DFT results

RbGa3Te4 [Cm] was studied in r²SCAN+rVV10, where its bulk elastic modulus equals 23 GPa.
Within r²SCAN+rVV10, Cs2Mo6Se3S3 [P-3] is found to have a bulk elastic modulus of 38 GPa.